- Ni4Be3PbBi in P3m1: a learned potential, on a structure that the potential relaxed and DFT didn't volume by a learned potential, on a structure that it relaxed and DFT didn't 13.66 Å³ per atom, formation energy by a learned potential, on a structure that it relaxed and DFT didn't -0.226 eV per atom, energy above rivals by a learned potential, on a structure that it relaxed and DFT didn't 88 meV per atom